DFT results

Within r2SCAN+rVV10//rev-vdW-DF2, the reaction cyclo[C(CH3)(O)CHCHCHCH]* → (MeCp)* + O* on Rh(100) (remark: not checked against measurements) is found to have a ΔE_r (each adsorbed species calculated separately) of -0.79 eV.
Within HSE06, a Si dangling bond (backed by two C and one N) with added NH2 near the interface of nitrided SiO2 on 4H-SiC(11-20) (0.7 Å into the 4H-SiC from interface 2) (remark: one site in one model; the site was built around H, so may be tight; a lower structure may be missing; its depth differs with its charge; not checked against measurements) is found to have a dissociation energy into the defect plus a free NH2 radical (positive if bound), charge 0 conserved of 4.22 eV, a binding energy (positive if bound) relative to a free NH2 radical (Fermi level at the VBM of 4H-SiC) of 2.81 eV, a binding energy (positive if bound) relative to a free NH2 radical (Fermi level at mid-gap of 4H-SiC) of 4.22 eV and a binding energy (positive if bound) relative to a free NH2 radical (Fermi level at the CBM of 4H-SiC) of 3.85 eV.
Within LAK on r2SCAN geometries, an O atom (bonded to 1 Ga and 3 Zn; 2.78 Å from the defect) at an O vacancy holding one H (charge -1; as H on metal; the missing O was bonded to 2 Ga and 2 Zn; nearest metals Zn at 1.3 Å, Ga at 1.9 Å, Ga at 2.4 Å, Zn at 2.5 Å and Zn at 2.9 Å) in amorphous mixed oxide of indium, gallium and zinc in the atomic proportions 1:1:4 (remark: such values missed their lab check; a learned potential made the glass; metals trap two of the electrons, and in HSE06 such forms are almost never as stable as charge +1) is found to have a ¹⁷O quadrupolar coupling constant C_Q of 1.88 MHz.
Within r2SCAN+rVV10, the etch step (*N)SiF3 + HF(g) + HF(g) → *NH + HF(g) + SiF4(g) (HF breaking the last Si-N back bond, with a second HF as the proton's relay; once the site has reacted with 2 HF) on amorphous Si3N4 with 4.3 NH2 and 4.3 NH per nm² (at the Si that starts bonded to F at 1.57, F at 1.58, F at 1.59 and N at 1.68 Å, whose 1.68 Å bond breaks, 1.16 nm² cell) (remark: this method missed its lab check on barriers; a barrierless path may exist; a higher saddle may lie on the way; its edge-sharing tetrahedra may be unusually reactive; one patch of a glass that a learned potential made; one site of one small amorphous model; the reference surface relaxed to a lower form; the saddle covers only a later part of the step; the surface is metastable, as it has a lower form) is found to have a ΔE‡ measured from the separated reactants of -0.73 eV.
Within ωB97M-V//ωB97X-D3(BJ), the ligand-exchange reaction AlH(C2H5)2 + AlH3 → AlH2(C2H5) + AlH2(C2H5) in the gas phase (remark: not checked against measurements) is found to have a 298 K reaction enthalpy of 0.1 kJ/mol, a Gibbs free energy change for the reaction at 100 °C and 1 bar of -9.9 kJ/mol, a Gibbs free energy change for the reaction at 200 °C and 1 bar of -13.0 kJ/mol, a Gibbs free energy change for the reaction at 300 °C and 1 bar of -16.2 kJ/mol and a Gibbs free energy change for the reaction at 400 °C and 1 bar of -19.5 kJ/mol.
the reaction NH3* → NH2* + H* on Ir(111) precovered with 1.9 (Cp) per nm² (1.61 nm² cell) was studied in harmonic transition-state theory on optB88-vdW//rev-vdW-DF2 (remark: the same calculation in rev-vdW-DF2 missed its lab check on clean surfaces' barriers; the layer has a lower arrangement that the search missed; any barrier to entering the layer is left out), where its log10(reaction probability per collision from the gas) at 300 °C, site blocking by the layer ignored equals -3.9.
Within r2SCAN, Sb-substituted cubic SrTiO3 (Pm-3m) ([Sb] = 6.2×10²⁰ cm⁻³, 3.7% of Ti sites) (neutral dopants in a periodic supercell, undoped r2SCAN lattice parameters, without SOC) (remark: not checked against measurements; forms that distort the whole host were lower) is found to have a number of free electrons per dopant atom of 1.
an adsorbed Ir monomer on fully F-capped Si(111) (one F per topmost Si) was studied in HSE06//r2SCAN+rVV10 (remark: the same calculation in r2SCAN+rVV10 missed its lab check on barriers; it lies within the top layers, so is no ordinary adatom; the saddle lies beneath the surface; may depend on the cell and k-mesh; an idealized termination), where its activation energy for adatom hopping along the easiest direction equals 0.594 eV.
An O atom (bonded to 1 In and 2 Ga; to 1 In, 1 Ga and 1 Zn without the defect; 3.33 Å from the defect) at an O vacancy (charge +2; the missing O was bonded to 1 In, 2 Ga and 1 Zn; nearest metals In at 2.0 Å, Ga at 2.3 Å, Zn at 2.4 Å, Ga at 2.4 Å and In at 2.7 Å) in amorphous mixed oxide of indium, gallium and zinc in the atomic proportions 1:3:2 was studied in r2SCAN (remark: such values missed their lab check; a learned potential made the glass; includes a lasting rearrangement of the glass), where its ¹⁷O quadrupolar coupling constant C_Q equals 4.07 MHz and its EFG asymmetry parameter η equals 0.06.
a silicon vacancy close to the Si(001)/Si2N2O interface (depth 7.8 Å in Si (interface 1), site coordinated by 4 Si) was studied in HSE06 (remark: one site in one model; a nearby site is lower; a lower state of another sort isn't counted; this method missed its lab check), where its E_t − E_v (+1/0), Si equals 0.04 eV, its (+1/0) charge transition level below the CBM of Si equals 1.08 eV, its thermodynamic transition level ε(+1/0) relative to the valence band maximum of amorphous Si2N2O equals 1.52 eV, its E_c − E(+1/0), amorphous Si2N2O equals 3.49 eV, its E_t − E_v (0/-1), Si equals 0.77 eV and its (0/-1) charge transition level below the CBM of Si equals 0.36 eV.
solid Si3O2Cl8 (SMILES Cl[Si](Cl)(Cl)O[Si](Cl)(Cl)O[Si](Cl)(Cl)Cl) (molecular crystal in the Pnma structure, primitive cell containing 4 formula units) was studied in PBE0-D4//rev-vdW-DF2 (remark: the same calculation in rev-vdW-DF2 missed its lab check on differences between like compounds; melting and decomposition are ignored), where its log₁₀[p_vap(50 °C)/Pa] equals 0.6.
Rh_{Ga} in hexagonal GaN (charge 0, spin 1, about C3v symmetry, nucleus: Rh with 4 N at 1.99 to 2.07 Å, part of the defect and with the most spin) was studied in HSE06 (remark: transition-metal guests' couplings missed their lab check; the orbital term is left out, and may be large), where its ¹⁰³Rh isotropic hyperfine coupling constant A_iso equals 42.6 MHz and its anisotropic ¹⁰³Rh hyperfine constant b (A∥ = a + 2b) equals 16.6 MHz.
Within HSE06 on r2SCAN+rVV10 geometries, polar orthorhombic (Pca21) ZrO2 with Nd on 6.25% of the cation sites and compensating vacancies on 1.56% of the O sites ((001)-oriented film at 0% epitaxial strain, biaxial, one Zr30Nd2O63 special quasirandom structure, uniform switching in which polar layers become spacers and vice versa) (remark: not checked against measurements) is found to have a switching barrier E_b of 32.1 meV per formula unit.
diffusion of the pair of substitutional Mo and a vacancy on Al sites along the Σ5 (310)[001] symmetric tilt grain boundary in L12 Al3Sc was studied in PBEsol (remark: not checked against measurements), where its segregation energy of the defect from the Al3Sc lattice interior (negative = trapped at the boundary) equals -2.52 eV.
An O atom (bonded to 2 In and 2 Ga; 3.72 Å from the defect) at an O vacancy holding two H (charge +2; as one H on metal and a hydroxyl; the missing O was bonded to 4 In; nearest metals In at 2.1 Å, In at 2.3 Å, In at 2.3 Å, In at 2.6 Å and Ga at 3.5 Å) in amorphous mixed oxide of indium, gallium and zinc in the atomic proportions 3:1:2 was studied in HSE06 on r2SCAN geometries (remark: such values missed their lab check; a learned potential made the glass), where its ¹⁷O quadrupolar coupling constant C_Q equals 3.67 MHz.
C on O's site near the interface of amorphous SiO2 on amorphous InGaZnO4 (1.7 Å into the amorphous InGaZnO4 from interface 1) was studied in HISS (remark: one site in one model; a metastable level in HSE06; includes a wider rearrangement of the stack; an unsure charge correction; the same calculation in HSE06 missed its lab check), where its thermodynamic transition level ε(+5/+4) relative to the valence band maximum of amorphous InGaZnO4 equals 1.59 eV.